## tetragonal CdHgSSe (I-4m2)
PBE0 results
calculated Eg: 1.5 eV